DFT results

Crystal & Symmetry & Case & Theory & Remark & Result \\
\hline
ordered CdS0.8Se0.2 & Cm & - & DFT-PBEsol & without LO-TO splitting & ω_max(Γ) 291 1/cm \\
Y2PtCu & Amm2 & - & DFT (LDA) & - & density of states within about 0.2 eV of the Fermi energy 0.651 states/eV per atom; mean Fermi velocity ⟨v_F⟩ 4.119 10⁵ m/s \\
KIrS2 & R3m & - & SOGGA11-X & without LO-TO splitting & ω_max(Γ) 349 1/cm \\
S1 Se1 Te2 Zr2 & P3m1 & at 1.5 GPa & HSE06+D3(BJ) & without LO-TO splitting & ω_max(Γ) 312 1/cm \\
N2 Se1 Zr2 & C2/m & - & DFT-PBEsol & - & Γ-point frequency of the computational cell's topmost phonon branch 661.4 1/cm \\
Ag1 Al1 Cd2 Te4 & I-42m & constrained to the Mg2AgAlTe4 lattice & r2SCAN+rVV10 & - & calculated minimum direct band gap 1.464 eV \\
WRu2Cu & Fm-3m & - & DFT (r2SCAN) & - & density of states within about 0.2 eV of the Fermi energy 1.060 states/eV per atom; mean Fermi velocity ⟨v_F⟩ 3.131 10⁵ m/s; Drude ħω_p (rms average over x, y and z) 5.278 eV; ρ × λ (directional average) 6.421 10⁻¹⁶ Ω m² \\
Cd1 Hf1 N2 & I4_1/amd & constrained to the MgHfN2 lattice & DFT-PBEsol & - & lowest optical phonon frequency at Γ (imaginary shown as negative) 93.63 1/cm \\
Au3 In2 Sc2 & R-3m & constrained to the Sc2Rh3In2 lattice & DFT-PBEsol & - & electrical resistivity at 300 K 41.1 uOhm cm \\
Mg3NbN3 & Cmcm & - & DFT (r2SCAN) & - & cell volume per atom 13.1 Å3/atom \\
Ag1 Ba1 Se3 Y1 & Cmcm & constrained to the BaYAgTe3 lattice & DFT (r2SCAN) & - & average nearest-neighbour interatomic distance 2.865 Å; d_avg (Se site to first-shell neighbours) 2.995 Å \\
Pb2 S1 Se2 Sn2 Te1 & Cm & +1% (001) biaxial strain & PET-OMat-S (machine-learned potential) & - & lowest optical phonon frequency at Γ (imaginary shown as negative) -44.75 1/cm \\